clean (110) facet of W, SiH2I2 adsorbed on a full inhibitor layer of butanethiol (bound by BuSH → C4H9S* + ½ H2; 6.1 per nm²), less one molecule per cell,, 1.48 nm² cell, gas at 10 Pa; transition-state theory on r2SCAN+rVV10 (remark: not checked against measurements; the reference layer relaxed to a lower form; with estimated vibrations); lg θ_eq for molecular adsorption at 400 °C, with no reactions considered: -10.8
amorphous HfO₂ with 6.7 OH per 100 Å² of surface, reaction C6H4N3* + H2O → benzotriazole + OH* at a full inhibitor layer of benzotriazole (bound by benzotriazole + OH* → C6H4N3* + H2O; 4.2 per nm²), 1.19 nm² cell; optB88-vdW//r2SCAN+rVV10 (remark: r2SCAN+rVV10 missed its lab check on layers' densities and losses; one patch of a glass that a learned potential made); ΔE‡ (from the adsorbed state): 0.26 eV; TS energy relative to separated reactants: -0.73 eV; ΔE, separated reactants → adsorbed products: -0.79 eV; overall reaction energy, separated reactants to separated products: 0.34 eV; energy required to desorb the gaseous product: 1.13 eV
hydroxylated w-ZnO(0001) with 5.6 bridging OH nm⁻², reaction O-H* + HfCp(NMe2)3 → O-Hf(C5H5)(NMe2)2* + HNMe2 (HfCp(NMe2)3 = (cyclopentadienyl)tris(dimethylamido)hafnium), 1.08 nm² cell; HSE06-D3(BJ)//r2SCAN+rVV10 (remark: r2SCAN+rVV10 missed its lab check on barriers; a lower path may exist; other bonds change too; the polar slab has an unscreened field); TS energy relative to separated reactants: -2.22 eV
clean (111) facet of Cu, reaction HfCl4 → HfCl3* + Cl* at a full inhibitor layer of 1,2-ethanedithiol (bound by ethanedithiol → C2H5S2* + ½ H2; 6.1 per nm²), less one molecule per cell,, 1.48 nm² cell, gas at 10 Pa; transition-state theory on rev-vdW-DF2//r2SCAN+rVV10 (remark: not checked against measurements; a surface atom is drawn up, over an unknown barrier; an unconfirmed saddle; the product can fall back, so it assumes a further step that takes 1 s; the reference layer relaxed to a lower form; with estimated vibrations); log10 of the net turnover frequency in s⁻¹ at 150 °C, neglecting competing reactions: -22.5; log10 of the net turnover frequency in s⁻¹ at 250 °C, neglecting competing reactions: -20.4; log10 of the net turnover frequency in s⁻¹ at 350 °C, neglecting competing reactions: -19.0
amorphous Al₂O₃ with 7.2 OH per 100 Å² of surface, reaction O-H* + MoCl5 → O-MoCl4* + HCl at a full inhibitor layer of octylphosphonic acid (bound by OctPO3H2 → OctPO3H2*; 4.5 per nm²), 1.11 nm² cell, gas at 10 Pa; transition-state theory on HSE06-D3(BJ)//r2SCAN+rVV10 (remark: not checked against measurements; from a constrained structure, not a true saddle; one patch of a glass that a learned potential made; the final products' energy is unknown; the reference layer relaxed to a lower form; the slab has a lower form; with estimated vibrations); log10 of the net turnover frequency in s⁻¹ at 250 °C, neglecting competing reactions: -49.0; log10 of the net turnover frequency in s⁻¹ at 400 °C, neglecting competing reactions: -38.6; log10 of the net turnover frequency in s⁻¹ at 550 °C, neglecting competing reactions: -32.0
clean (0001) facet of Ru, triisobutylaluminium adsorbed on a full inhibitor layer of butanethiol (bound by BuSH → C4H9S* + ½ H2; 5.7 per nm²), less one molecule per cell,, 1.57 nm² cell, gas at 10 Pa; transition-state theory on r2SCAN+rVV10 (remark: not checked against measurements; with estimated vibrations); lg θ_eq for molecular adsorption at 250 °C, with no reactions considered: -8.7
α-cristobalite SiO₂(101) slab with 4.9 Si-H terminations per nm² of surface, reaction Si-H* + RuO4 → Si-(RuO4·H)*, 1.63 nm² cell; rev-vdW-DF2//r2SCAN+rVV10 (remark: r2SCAN+rVV10 missed its lab check on barriers); TS energy relative to separated reactants: 0.15 eV
pristine TiN(100), reaction [C4H9S]* + Ru(acac)2(CO)2 → [C4H9S]Ru(acac)2(CO)* + CO (Ru(acac)2(CO)2 = bis(acetylacetonato)dicarbonylruthenium) at a full inhibitor layer of butanethiol (bound by BuSH → C4H9S* + ½ H2; 5.6 per nm²), less one molecule per cell,, 1.78 nm² cell, gas at 10 Pa; transition-state theory on r2SCAN+rVV10 (remark: not checked against measurements; a higher saddle may lie on the way; a structure isn't fully relaxed; from a constrained structure, not a true saddle; its electronic state is in doubt; the products lie above the transition state; the reference layer relaxed to a lower form; with estimated vibrations); Arrhenius activation energy E_a with the adsorbed state as initial state, T = 250 °C: 3.06 eV; base-10 logarithm of the Arrhenius A factor for reaction from the adsorbed precursor state in s⁻¹ at 250 °C: 9.7; lg(k/s⁻¹) for the reaction starting from the adsorbed state, 250 °C: -19.8
dimerized Si(100)-(2×1) surface saturated with one Cl atom per dimer atom, bis(ethylbenzene)molybdenum adsorbed, 1.18 nm² cell; transition-state theory on optB88-vdW//r2SCAN+rVV10 (remark: not checked against measurements; a structure isn't fully relaxed; an electron probably moves on adsorption); Arrhenius E_des for intact molecular desorption at 250 °C: 1.21 eV; decadic logarithm of the molecular desorption rate constant in s⁻¹ at 150 °C: 3.7; decadic logarithm of the molecular desorption rate constant in s⁻¹ at 250 °C: 6.4; decadic logarithm of the molecular desorption rate constant in s⁻¹ at 350 °C: 8.3; decadic logarithm of the molecular desorption rate constant in s⁻¹ at 450 °C: 9.6
amorphous Si3N4 with 4.3 NH2 and 4.3 NH per nm², carrying the product of N-H* + Ru(EtCp)(NC4H4) → N-Ru(EtCp)* + pyrrole, reaction Ru(EtCp)* + H2 → RuH* + EtCpH, 1.16 nm² cell; optB88-vdW//r2SCAN+rVV10 (remark: not checked against measurements; a lower path may exist; its edge-sharing tetrahedra may be unusually reactive; one patch of a glass that a learned potential made; the precursor's own reaction is doubtful; the saddle covers only part of the step; the slab has a lower form); ΔE‡ (from the adsorbed state): 0.89 eV; TS energy relative to separated reactants: 0.76 eV